Sn2S3Te [Pmc21], sheet, 1 layer by rVV10 (remark: doubtful) => electron work function 5.71 eV